Q: What does r2SCAN meta-GGA give for monoclinic RhSSn [P2_1/c, #14]?
A: The highest polar LO phonon frequency is 364 cm⁻¹.

Task: estimate the r2SCAN meta-GGA result for LuMoO4Br [P-1].
Answer: highest polar LO phonon frequency 981 cm⁻¹

Task: estimate the r2SCAN meta-GGA result for SrSi7P10 [P1].
Answer: highest polar LO phonon frequency 537 cm⁻¹

When ZrO2 (fluorite, Fm-3m) is measured, the zone-centre LO phonon is 680 cm⁻¹.
Q: What does r2SCAN meta-GGA give for ZrO2 [Pnma]?
A: The highest polar LO phonon frequency is 721 cm⁻¹.

Task: estimate the r2SCAN+U and HSE06 result for triclinic F6VZn [P-1, #2].
Answer: highest polar LO phonon frequency 737 cm⁻¹

Q: What does r2SCAN+U and HSE06 give for Bi2FeAlO6 [R3]?
A: The highest polar LO phonon frequency is 707 cm⁻¹.

Task: estimate the r2SCAN+U and HSE06 result for triclinic O24P6V4Zn3 [P-1, #2].
Answer: highest polar LO phonon frequency 1257 cm⁻¹

Task: estimate the r2SCAN+U and HSE06 result for monoclinic F4NiSr [P2_1/c, #14].
Answer: highest polar LO phonon frequency 523 cm⁻¹

Task: estimate the r2SCAN meta-GGA result for trigonal CF2Ho2 [P-3m1, #164].
Answer: highest polar LO phonon frequency 596 cm⁻¹

Q: What does r2SCAN meta-GGA give for monoclinic OsSbSe [P2_1/c, #14]?
A: The highest polar LO phonon frequency is 285 cm⁻¹.

Task: estimate the r2SCAN meta-GGA result for orthorhombic O4SZn [Cmcm, #63].
Answer: highest polar LO phonon frequency 1262 cm⁻¹

Q: What does r2SCAN meta-GGA give for delta-AlH3O3?
A: The highest polar LO phonon frequency is 3614 cm⁻¹.